With transition-state theory on optB88-vdW//r2SCAN+rVV10, we obtain for the reaction [C4H9S]* + MoCl5 → Cl* + [C4H9S]MoCl4 at a full inhibitor layer of butanethiol (bound by BuSH → C4H9S* + ½ H2; 5.7 per nm²), less one molecule per cell, on clean Ru(0001) surface (1.57 nm² slab cell, gas phase at 10 Pa) (remark: not checked against measurements; from a constrained structure, not a true saddle; the adsorbed precursor is ionized, so this holds only at about one per cell; the separated products may be too high; the top may be a constrained point on the way into the layer; with estimated vibrations) a log10 of the net rate per site in s⁻¹, ignoring competing reactions (250 °C) of -6.8, a log10 of the net rate per site in s⁻¹, ignoring competing reactions (400 °C) of -1.2 and a log10 of the net rate per site in s⁻¹, ignoring competing reactions (550 °C) of 0.7.
Calculations on the metal atom (of those within 4 Å) whose 1s level changes most at interstitial H (charge +1) in low-density a-InGaZnO4 (ρ = 5.24 g/cm³) with LAK ΔSCF on r2SCAN geometries (remark: not checked against measurements; a learned potential made the glass; without the cell's charged background, about 0.2 eV higher per unit of positive charge; some sites include a lasting rearrangement of the glass) yield a core-level In 3d binding-energy shift (relative to its element's mean in the defect-free film, mean over 6 sites where that is In) of 0.21 eV, a core-level In 3d binding-energy shift (relative to its element's mean in the defect-free film, lowest of 6 sites where that is In) of -0.09 eV, a core-level In 3d binding-energy shift (relative to its element's mean in the defect-free film, highest of 6 sites where that is In) of 0.67 eV, a core-level Zn 2p binding-energy shift (relative to its element's mean in the defect-free film, mean over 14 sites where that is Zn) of 0.38 eV, a core-level Zn 2p binding-energy shift (relative to its element's mean in the defect-free film, lowest of 14 sites where that is Zn) of -0.05 eV and a core-level Zn 2p binding-energy shift (relative to its element's mean in the defect-free film, highest of 14 sites where that is Zn) of 0.96 eV.
Calculations on the reaction Cl* + BuSH → SBu* + HCl (BuSH = butanethiol) on Cl-terminated α-cristobalite SiO2(101) (4.9 Cl/nm²) (A = 1.63 nm² per cell) with r2SCAN+rVV10 yield a length of the new S-Si bond in the product of 2.09 Å.
With rev-vdW-DF2//r2SCAN+rVV10, we obtain for the reaction Cl* + SiMe3(NMe2) → NMe2* + SiMe3Cl (SiMe3(NMe2) = (dimethylamino)trimethylsilane) on Si(100)-(2×1), with one Cl on each dimer atom (1.18 nm² cell) (remark: not checked against measurements) a reaction energy (from the separated reactants to the adsorbed products) of -0.52 eV, a reaction energy (from the separated reactants to the separated products) of -0.27 eV and a desorption energy of the gaseous product of 0.25 eV.
Calculations on RuCp2 adsorbed on hydroxylated monoclinic HfO2(001), with 7.6 bridging OH per nm² (associative (non-dissociative) adsorption at 0.95 nm⁻²) with r2SCAN+rVV10 (remark: not checked against measurements) yield an adsorption energy (negative if bound) of -0.75 eV.
Calculations on polar orthorhombic (Pca21) ZrO2 with Ba on 6.25% of the cation sites and compensating vacancies on 3.12% of the O sites ((111)-oriented film, ε = +2% (biaxial), one Zr30Ba2O62 special quasirandom structure, monodomain, x1 along the long cell axis, x3 along P referenced to fluorite) with DFT-PBEsol (remark: not checked against measurements; the polar phase is strongly distorted) yield an elastic constant C44 of 66 GPa, an elastic constant C55 of 43 GPa and an elastic constant C66 of 40 GPa.
Calculations on the elementary step CH2NCH2* + O* → CH2NCH* + OH* on Cu(111) with RPBE//rev-vdW-DF2 (remark: not checked against measurements) yield a reaction energy (each species adsorbed separately) of -0.04 eV.
With detailed balance with unit sticking on r2SCAN+rVV10//rev-vdW-DF2, we obtain for cyclo[C(CHCH2)CHCHCHCHCH] adsorbed on Mo(110) (remark: the same calculation in rev-vdW-DF2 missed its lab check on binding energies) a log10 of the desorption rate constant in s⁻¹ (200 °C) of -28.6, a log10 of the desorption rate constant in s⁻¹ (300 °C) of -20.2 and a log10 of the desorption rate constant in s⁻¹ (400 °C) of -14.3.
With r2SCAN-D4//ωB97X-D3(BJ), we obtain for the gas-phase dissociative electron attachment e⁻ + Si(O)H(OH) → Si(O)H + OH⁻ (remark: not checked against measurements) a thermochemical threshold energy at 0 K of 3.60 eV.
Calculations on TiI3* → TiI2* + I* on the Si/Ti-terminated C54-TiSi2(131) surface (lattice parameters a < b < c) with optB88-vdW//rev-vdW-DF2 (remark: this method puts whole depositions too far uphill) yield a reaction energy (each species adsorbed separately) of -0.33 eV.
With transition-state theory on r2SCAN+rVV10, we obtain for the reaction Hf(NMe2)4 → Hf(NMe2)3* + NMe2* (Hf(NMe2)4 = tetrakis(dimethylamido)hafnium) on bare CoSi2(111) with the surface stacking sequence Si/Co/Si (1.10 nm² slab cell, gas phase at 10 Pa) (remark: this method missed its lab check on sticking probabilities; crowded by its periodic images) a log10 of the prefactor of the reaction from the adsorbed state in s⁻¹ (250 °C) of 13.2 and a log10 of the rate constant of the reaction from the adsorbed state in s⁻¹ (250 °C) of 7.9.
With r2SCAN with semicore states, we obtain for an O atom (bonded to 3 In and 1 Ga at 1.95 to 2.44 Å) in amorphous In-Ga-Zn oxide (In:Ga:Zn = 2:1:1) (defect-free, quenched sample 4) (remark: such values missed their lab check; a learned potential made the glass) a quadrupole coupling C_Q of ¹⁷O of 3.10 MHz.